Calculated properties

Q: What does LDA (VWN) give for yttrium palladium bismuth antimonide (Y2Pd12BiSb) (space group I4/mmm, no. 139) (remark: doubtful: it includes the strain energy of another functional's geometry)?
A: The alloy formation enthalpy from the P4/mmm parent compounds YPd6Sb and YPd6Bi is 0.261 meV per atom.